Cu4Se5S (space group Pmmn, #59) by r2SCAN meta-GGA → net magnetic moment μ 0.00 Bohr magnetons per atom
CsBa2Cr2F11 (space group I4/mmm, #139) by r2SCAN+U → net magnetic moment μ 0.00 Bohr magnetons per atom